Simulation summary

spinel MgAl2S4
functional: SevenNet-0+D3(BJ) (machine-learned potential)
lowest optical phonon frequency at Γ (imaginary shown as negative): 119.2 cm-1

Cu3In (P-3m1)
functional: WC
Fermi velocity averaged over the Fermi surface: 8.905 10⁵ m/s

FeAu7 (I4/mmm), under uniaxial strain of +2% in the [110] direction
functional: LDA
D(E) averaged from about 0.4 eV below to about 0.4 eV above EF: 0.739 states/eV per atom
largest local spin magnetic moment μ_spin: 2.923 Bohr magnetons

InN, +1.5% strain along [1-100], no Poisson relaxation
functional: LDA
lowest optical phonon frequency at Γ (imaginary shown as negative): 85.53 cm-1

TaNbN2 (Imm2), +3% uniaxial strain along [001], other dimensions held
functional: GGA-PBE
⟨dNN⟩: 2.244 Å
shortest Nb–neighbor distance in the first coordination shell: 2.246 Å
d_max from Nb to its first coordination shell: 2.272 Å

Ge2Si (P3m1), +2% uniaxial strain along [11-20], other dimensions held
functional: GFN1-xTB (tight binding)
strain energy Es: 3.524 meV atom⁻¹
uniaxial stress (tension positive): 2.368 GPa

Ti2N2O (Cmc21), -2% uniaxial strain along [001]
functional: rVV10
computed band-gap energy: 2.08 eV

Pt2PdNiSi4 (Pm)
functional: GGA-PBEsol
shortest Si–neighbor distance in the first coordination shell: 2.343 Å
d_max from Si to its first coordination shell: 2.705 Å